Computed values

With optB88-vdW//r2SCAN+rVV10, we obtain for the reaction [C4H9S]* + HfCl4 → Cl* + [C4H9S]HfCl3 at a full inhibitor layer of butanethiol (bound by BuSH + OH* → C4H9S* + H2O; 5.8 per nm²), less one molecule per cell, on hydroxylated hexagonal La2O3(0001), with 10.0 OH per nm² (1.20 nm² cell) (remark: not checked against measurements; other bonds change too; the slab has a lower form; the surface has many forms, and lower ones may exist) a reaction energy between isolated reactants and isolated products of 0.36 eV. With optB88-vdW//r2SCAN+rVV10, we obtain for the reaction Ru(cymene)(chd·H)* + H2 → Ru(chd·H)(H2)* + cymene (with further changes of bonds) on Si(100)-(2×1), with one H on each dimer atom, carrying the product of Si-H* + Ru(cymene)(chd) → Si-Ru(cymene)(chd·H)* (1.18 nm² cell) (remark: not checked against measurements; other bonds change too; the precursor's own reaction is doubtful) a reaction energy between isolated reactants and isolated products of 0.43 eV.